{"formula": "MnP-type WP", "case": "-1% (010) biaxial strain", "xc": "DFT (r2SCAN)", "longest distance from P to its first shell of neighbours [Å]": 2.787, "strain normal to the (010) plane [%]": 0.882}
{"formula": "PSF3", "sg": "Pmn21, No. 31", "case": "P = 1.5 GPa", "xc": "HSE06+D3", "longest distance from P to its first shell of neighbours [Å]": 1.536}
{"formula": "B3N2P", "sg": "Imm2", "case": "+3.6% biaxial strain in the (100) plane", "xc": "DFT (PBEsol)", "longest distance from P to its first shell of neighbours [Å]": 1.978, "strain normal to the (100) plane [%]": -0.873}
{"formula": "orthorhombic WP2", "case": "+1% (100) biaxial strain", "xc": "DFT (r2SCAN)", "longest distance from P to its first shell of neighbours [Å]": 2.172, "strain normal to the (100) plane [%]": -0.594}
{"formula": "In2Al2NP3", "sg": "Pmm2, No. 25", "case": "-3% [010] uniaxial strain", "xc": "hybrid DFT (HSE06)", "longest distance from P to its first shell of neighbours [Å]": 2.514, "mean transverse strain [%]": 0.812}
{"formula": "Ti4PAsBiSb", "sg": "P2/m, No. 10", "case": "-1.5% (001) biaxial strain", "xc": "DFT (r2SCAN)", "longest distance from P to its first shell of neighbours [Å]": 2.415, "strain normal to the (001) plane [%]": 1.485}
{"formula": "NbP2", "sg": "C2/m, No. 12", "case": "+3.6% [010] uniaxial strain", "xc": "DFT (r2SCAN)", "longest distance from P to its first shell of neighbours [Å]": 2.956, "mean transverse strain [%]": -0.678}
{"formula": "Cs2KRbAu2P2", "sg": "Pm, No. 6", "case": "P = 8 GPa", "xc": "hybrid DFT (HSE06)", "longest distance from P to its first shell of neighbours [Å]": 2.380, "change in volume [%]": -20.85}
{"formula": "P", "sg": "Amm2, No. 38", "case": "-2% (001) biaxial strain", "xc": "r2SCAN+D3(BJ)", "longest distance from P to its first shell of neighbours [Å]": 2.334, "strain normal to the (001) plane [%]": 1.506}
{"formula": "MoP2", "sg": "C2/m, No. 12", "case": "P = 12 GPa", "xc": "DFT (r2SCAN)", "longest distance from P to its first shell of neighbours [Å]": 2.727, "change in volume [%]": -5.633}
{"formula": "In4NSbPAs", "sg": "Cm, No. 8", "case": "-0.75% [010] uniaxial strain", "xc": "DFT (r2SCAN)", "longest distance from P to its first shell of neighbours [Å]": 2.592, "mean transverse strain [%]": 0.221}
{"formula": "AlGaNP", "sg": "P1, No. 1", "case": "+2.25% [100] uniaxial strain", "xc": "DFT (r2SCAN)", "longest distance from P to its first shell of neighbours [Å]": 2.358, "mean transverse strain [%]": -0.506}
{"formula": "GaAlB2P4", "sg": "Amm2, No. 38", "xc": "hybrid DFT (HSE06)", "longest distance from P to its first shell of neighbours [Å]": 2.308}
{"formula": "InAlPAs", "sg": "Pmm2, No. 25", "xc": "DFT (r2SCAN)", "longest distance from P to its first shell of neighbours [Å]": 2.553}
{"formula": "BaHfP2O8", "sg": "C2/m", "case": "-0.75% uniaxial strain along [001]", "xc": "DFT (r2SCAN)", "longest distance from P to its first shell of neighbours [Å]": 1.552, "mean transverse strain [%]": 0.208}
{"formula": "Ta2NbAsP2", "sg": "Amm2, No. 38", "case": "-2% [001] uniaxial strain", "xc": "DFT (r2SCAN)", "longest distance from P to its first shell of neighbours [Å]": 2.547, "mean transverse strain [%]": 0.537}
{"formula": "In4AlP4Sb", "sg": "Imm2, No. 44", "case": "-0.75% [010] uniaxial strain", "xc": "hybrid DFT (HSE06)", "longest distance from P to its first shell of neighbours [Å]": 2.567, "mean transverse strain [%]": 0.203}
{"formula": "Al3Ga2PAs4", "sg": "Imm2, No. 44", "case": "P = 2 GPa", "xc": "hybrid DFT (HSE06)", "longest distance from P to its first shell of neighbours [Å]": 2.381, "change in volume [%]": -2.428}
{"formula": "In5P4Sb", "sg": "Cm", "case": "+3% uniaxial strain along [100]", "xc": "DFT (r2SCAN)", "longest distance from P to its first shell of neighbours [Å]": 2.623, "mean transverse strain [%]": -0.679}
{"formula": "Zn4AsPN6", "sg": "Cm, No. 8", "case": "-1% (010) biaxial strain", "xc": "DFT (r2SCAN)", "longest distance from P to its first shell of neighbours [Å]": 1.707, "strain normal to the (010) plane [%]": 0.727}
{"formula": "AlB5P5As", "sg": "Pm, No. 6", "case": "+2% [010] uniaxial strain", "xc": "DFT (r2SCAN)", "longest distance from P to its first shell of neighbours [Å]": 2.266, "mean transverse strain [%]": -0.253}
{"formula": "AlB3P2Sb2", "sg": "Cmm2", "xc": "DFT (r2SCAN)", "longest distance from P to its first shell of neighbours [Å]": 2.289}
{"formula": "AgP2", "sg": "P21/c, No. 14", "case": "-1% (100) biaxial strain", "xc": "DFT (r2SCAN)", "longest distance from P to its first shell of neighbours [Å]": 2.682, "strain normal to the (100) plane [%]": 0.702}
{"formula": "Mg2Si2PSbAs2", "sg": "C2, No. 5", "case": "+1.5% (001) biaxial strain", "xc": "DFT (r2SCAN)", "longest distance from P to its first shell of neighbours [Å]": 2.554, "strain normal to the (001) plane [%]": -1.115}
{"formula": "Al4P3Sb", "sg": "Amm2", "xc": "DFT (r2SCAN)", "longest distance from P to its first shell of neighbours [Å]": 2.451}
{"formula": "Al2NP", "sg": "Cm, No. 8", "case": "-3% [100] uniaxial strain", "xc": "DFT (r2SCAN)", "longest distance from P to its first shell of neighbours [Å]": 2.354, "mean transverse strain [%]": 0.670}
{"formula": "AgPS", "sg": "Pnma, No. 62", "case": "-2.4% (001) biaxial strain", "xc": "DFT (r2SCAN)", "longest distance from P to its first shell of neighbours [Å]": 2.406, "strain normal to the (001) plane [%]": 2.538}
{"formula": "In3AlPAs3", "sg": "Pmm2", "case": "at 2 GPa", "xc": "hybrid DFT (HSE06)", "longest distance from P to its first shell of neighbours [Å]": 2.548, "change in volume [%]": -2.837}
{"formula": "Al4P2AsSb", "sg": "Amm2, No. 38", "case": "+0.75% (001) biaxial strain", "xc": "DFT (r2SCAN)", "longest distance from P to its first shell of neighbours [Å]": 2.451, "strain normal to the (001) plane [%]": -0.724}
{"formula": "Sr2Ru4Si2AsP", "sg": "Amm2, No. 38", "xc": "DFT (r2SCAN)", "longest distance from P to its first shell of neighbours [Å]": 2.308}
{"formula": "InPO4", "sg": "Cmmm", "xc": "hybrid DFT (HSE06)", "longest distance from P to its first shell of neighbours [Å]": 1.816}
{"formula": "B4PAs2Sb", "sg": "Pmm2", "case": "+1% biaxial strain in the (100) plane", "xc": "DFT (r2SCAN)", "longest distance from P to its first shell of neighbours [Å]": 2.032, "strain normal to the (100) plane [%]": -0.254}